tetragonal CdZnTe2(100) [zincblende (110)] covered by cubic PbTe(110), lattice match 3; r²SCAN+rVV10; work of separation: 0.721 J/m²; shortest distance across: 2.85 Å; interface dipole: -0.379 eV
stack of two AgC2S2O6F6 monolayers; r²SCAN+rVV10 (remark: this method failed a lab check: normal stiffness); normal stiffness: 49.3 GPa/nm
B3 AlSb(110) covered by orthorhombic Mo2C(101); r²SCAN+rVV10 (remark: this method failed a lab check: work of separation); work of separation: 2.52 J/m²
P4/mmm CoPt(100) on F-43m ZnS(110); r²SCAN+rVV10 with HSE06 band edges (remark: this method failed a lab check: a barrier's change between two metals on one substrate); electron barrier: 1.46 eV; hole barrier: 1.94 eV
orthorhombic BaSiN2(010) covered by face-centered cubic Pt(110); r²SCAN+rVV10 (remark: this method failed a lab check: work of separation); work of separation: 1.24 J/m²
cubic CaO(100)/trigonal Te(10-10) stack; r²SCAN+rVV10 with HSE06 band edges; valence offset (film less substrate): -1.19 eV; conduction offset (film less substrate): 3.71 eV
Pm-3m LaZn(110) on F-43m ZnS(110); r²SCAN+rVV10; shortest distance across: 2.71 Å; interface dipole: -1.20 eV
cubic TiN(100) deposited on tetragonal AlInAs2(001) [zincblende (100)]; r²SCAN+rVV10 with HSE06 band edges (remark: this method failed a lab check: a barrier's change between two metals on one substrate); electron barrier: 0.668 eV; hole barrier: 0.730 eV
antifluorite Na2O(111) covered by cubic ScSe(100); r²SCAN+rVV10; shortest distance across: 1.88 Å; interface dipole: 1.53 eV
cubic C(110) covered by hexagonal Ru(10-11), lattice match 2; r²SCAN+rVV10 (remark: this method failed a lab check: work of separation); work of separation: 5.34 J/m²
rhombohedral intermetallic ZrTa3Re4 in R3m; DFT-r2SCAN; shear modulus: 61 GPa; Young's modulus: 169 GPa
Fm-3m NaF(100) on F-43m AgI(100); r²SCAN+rVV10; work of separation: 0.202 J/m²; shortest distance across: 2.61 Å; interface dipole: -0.885 eV
CrB-type YSi in Cmcm, (010) surface; DFT-r2SCAN; surface energy: 1.09 J/m2
trigonal NiTi2Te6 (nickel titanium telluride) in P-3m1, partner: CaF2(111); r²SCAN+rVV10 with HSE06's edges; Schottky barrier for electrons against CaF2(111) by r2SCAN+rVV10 with HSE06's edges: 4.94 eV; Schottky barrier for holes against CaF2(111) by r2SCAN+rVV10 with HSE06's edges: 4.58 eV
P42/mnm TiO2(101) on Pnma BaI2(001); r²SCAN+rVV10 with HSE06 band edges; valence offset (film less substrate): -1.25 eV; conduction offset (film less substrate): -1.77 eV
HfV/amorphous ZrO2; r²SCAN with HSE06 band edges (remark: a learned potential made the glass; doubtful); hole barrier: 4.18 eV